Computed values

## the gas-phase dissociative electron attachment e⁻ + SbHBr2 → SbBr2 + H⁻
CCSD(T)//ωB97X-D3(BJ) results
remark: not checked against measurements
thermochemical threshold at 0 K: 1.85 eV

## wurtzite ZnO (P63mc), Ni on Zn's site, charge +1, 3 unpaired electrons
HSE results
on-site force constant of Ni along the softest direction: 17.3 eV/Å²
Ni self-force constant in the principal direction of intermediate stiffness: 18.2 eV/Å²
Ni self-force constant along the stiffest principal axis: 18.2 eV/Å²

## gaseous MoCl4(PMe3)2, name: tetrachlorobis(trimethylphosphine)molybdenum
ωB97M-V without VV10//ωB97X-D3(BJ) results
permanent electric dipole moment: 0.34 D

## CH$_{2}$C(O)CC(CH)O on Mo(110)
r²SCAN+rVV10//rev-vdW-DF2 results
remark: the same calculation in rev-vdW-DF2 missed its lab check
E$_{form}$ (ref. CH$_{4}$(g), H$_{2}$O(g), H$_{2}$(g)): 4.59 eV

## α-quartz SiO$_{2}$ (P3$_{2}$21), vacancy-assisted diffusion of substitutional nitrogen on oxygen sites, path: the lowest for long-range travel along one line, charge -1
HSE results
remark: a rival form or path lies close; not checked against measurements
lowest principal component of the activation elastic dipole tensor, transition state minus the orientation average of the ground state (positive if the crystal expands): -14.5 eV
ΔP$_{2}$ (ΔP$_{1}$ ≤ ΔP$_{2}$ ≤ ΔP$_{3}$), principal values of the saddle-point elastic dipole minus the orientation-averaged ground-state dipole, positive = expansive: 3.3 eV
max. principal value of the migration dipole tensor, transition state minus orientational average of the ground state (> 0 for expansion): 6.1 eV

## hydrogenated amorphous silicon carbide (SiC:H) with 42% H (modelled as Si40C44H60), reaction Si-H + HF → Si-F + H2 of one molecule with one Si-H bond, at the bond with the lowest transition state found
r²SCAN+rVV10 results
remark: barely checked against measurements; the glass is a bond-switching model; probably about 0.2 eV too low, to judge by coupled cluster on molecules
E$_{act}$ with respect to the molecule's most favorable state next to the bond: 1.18 eV

## Sr$_{3}$Hf$_{2}$O$_{7}$ (Ruddlesden-Popper), (001) film at 0% biaxial strain, space group Cmc21, the ideal Ruddlesden-Popper cell's axes a ≤ b, single domain at 0 K and fixed strain
LDA results
remark: not checked against measurements
orientationally averaged static dielectric constant: 23.2
total (electronic + ionic) out-of-plane dielectric constant: 17.0
static ε$_{r}$ (E ∥ a): 26.4
static κ along the b axis: 26.4
static dielectric constant along c: 17.0

## Cu$_{3}$Al (Pmmn), copper monovacancy (V$_\text{Cu}$), in the setting with a < b
r²SCAN results
remark: this method missed its lab check on diffusion in compounds
defect formation energy (effective), E$_{f}$^eff, for the on-stoichiometry crystal at 300 °C: 0.99 eV